Computed values

MoPd7 (I4/mmm) | r2SCAN | length of lattice vector a: 3.919 Å | unit-cell parameter c: 15.51 Å | volumetric mass density: 11.72 g/cm3 | average nearest-neighbor distance: 2.723 Å | shortest Pd–neighbor distance in the first coordination shell: 2.707 Å | longest Pd–neighbour distance in the first coordination sphere: 2.824 Å
Nb2MoAl7Co (Cm) | PBEsol | density of states within about 0.4 eV of the Fermi energy: 0.459 states/eV per atom | Hill-averaged shear modulus GH: 75.92 GPa | Hill-averaged Young's modulus: 193.9 GPa | Poisson's ratio (Voigt–Reuss–Hill average): 0.277 | aggregate compressional wave velocity VP: 6.794 km/s | aggregate shear-wave velocity VS: 3.771 km/s
GaInO4Zn (R3m), +1.5% biaxial strain in the (11-20) plane | GAM | volume: 13 A^3/atom
LiO (Fm-3m) | MS2 | heat of formation: -0.8 eV/atom [experimental value: Li2O2 (P63/mmc): formation enthalpy -636 kJ/mol (298 K)]